Within DFT-PBEsol, rhombohedral Ta2W4Nb in R-3m, #166 is found to have a formation energy of -0.08 eV atom⁻¹.
Within PET-OMat-S (machine-learned potential), trigonal Zn3Ga2 in P-3m1, #164 is found to have a formation energy of 0.10 eV atom⁻¹.
trigonal aluminum antimonate (AlSbO4) in P3_121, #152 was studied in hybrid DFT (HSE06) (remark: doubtful: it includes the strain energy of another functional's geometry), where its formation energy equals -1.94 eV atom⁻¹.
trigonal HfPt3S6Se2 in P3m1, #156 was studied in optPBE-vdW, where its formation energy equals -0.76 eV atom⁻¹.
Ca3PBr3 in Pm-3m was studied in DFT (r2SCAN), where its formation energy equals -2.11 eV atom⁻¹.
SrZrTeO6 in P312 was studied in OFR2, where its formation energy equals -2.40 eV atom⁻¹.
Within hybrid DFT (HSE06), rhombohedral Ti6GaC in R-3, #148 (remark: doubtful: it includes the strain energy of another functional's geometry) is found to have a formation energy of -0.40 eV atom⁻¹.
monoclinic Ac2Lu2Te3S3 in Cm, #8 was studied in PET-MAD-S 1.6 (machine-learned potential), where its formation energy equals -2.05 eV atom⁻¹.
Within RPA@PBEsol, MnRuRhGe in F-43m (remark: doubtful: it includes the strain energy of another functional's geometry) is found to have a formation energy of -0.41 eV atom⁻¹.
Pb2CdSnSe4 in P2/m was studied in DFT (r2SCAN), where its formation energy equals -0.59 eV atom⁻¹.
Within AM05, AlInSi2O7 in C2 is found to have a formation energy of -2.57 eV atom⁻¹.
Within MACE-MPA-0 (machine-learned potential), tetragonal Nb2VZn in P4/mmm, #123 is found to have a formation energy of 0.00 eV atom⁻¹.
Within SevenNet-l3i5 (machine-learned potential), rhombohedral Pb4CdS4Se in R3m, #160 is found to have a formation energy of -0.53 eV atom⁻¹.
tetragonal FeGa2Se4 in I-42m, #121 was studied in DFT (LDA) (remark: doubtful: it includes the strain energy of another functional's geometry), where its formation energy equals -0.36 eV atom⁻¹.
Within DFT-PBEsol, trigonal InAl3NAs3 in P3m1, #156 is found to have a formation energy of -0.19 eV atom⁻¹.
Within optB88-vdW, tetragonal Al4Pb in I4/m, #87 is found to have a formation energy of 0.22 eV atom⁻¹.
rhombohedral Li4SrSb2 in R-3m, #166 was studied in DFT (LDA), where its formation energy equals -0.83 eV atom⁻¹.
Within r²SCAN+D4, tetragonal ordered K0.5Na1.5S in P-4m2, #115 (remark: doubtful: it includes the strain energy of another functional's geometry) is found to have a formation energy of -1.25 eV atom⁻¹.
tetragonal V2MoSi2 in P4/mbm, #127 was studied in rev-vdW-DF2 (remark: doubtful: it includes the strain energy of another functional's geometry), where its formation energy equals -0.40 eV atom⁻¹.
orthorhombic KSnH in Ama2, #40 was studied in DFT (r2SCAN), where its formation energy equals -0.25 eV atom⁻¹.
Within r²SCAN+rVV10, tetragonal WOI4 in I4/m, #87 is found to have a formation energy of -0.92 eV atom⁻¹.
Within optB88-vdW, monoclinic La3Y2LuSb3Bi3 in Cm, #8 (remark: doubtful: it includes the strain energy of another functional's geometry) is found to have a formation energy of -1.10 eV atom⁻¹.
hexagonal TaMoN2 in P-6, #174 was studied in r²SCAN+SOC, where its formation energy equals -0.87 eV atom⁻¹.
Within DFT-PBEsol, tetragonal ordered YW0.5Mo0.5 in P4mm, #99 is found to have a formation energy of 0.20 eV atom⁻¹.